Calculations on PdIrHf in Cmcm, No. 63 with DFT (PBEsol) yield a DOS within ~0.2 eV of EF of 0.554 states/eV per atom, a G_Hill of 64.32 GPa, an isotropic Young's modulus in the Voigt–Reuss–Hill (VRH) scheme of 175.4 GPa, a polycrystalline Poisson's ratio ν (Hill average) of 0.363, a longitudinal wave velocity of the polycrystalline aggregate of 4.340 km/s and a S-wave velocity of the polycrystalline material of 2.010 km/s.

Calculations on V2NbC in Cmcm, No. 63 with rev-vdW-DF2 yield a DOS within ~0.2 eV of EF of 0.522 states/eV per atom.